First-principles data

With r2SCAN+rVV10, we obtain for Eu2PI (space group R-3m) an average Eu vibrational frequency ωav of 87 1/cm, an average P vibrational frequency ωav of 224 1/cm and an average I vibrational frequency ωav of 78 1/cm. With r2SCAN+U, we obtain for FeGa2(PO4)3 (space group C2) an average Fe vibrational frequency ωav of 274 1/cm, an average Ga vibrational frequency ωav of 250 1/cm, an average P vibrational frequency ωav of 646 1/cm and an average O vibrational frequency ωav of 522 1/cm.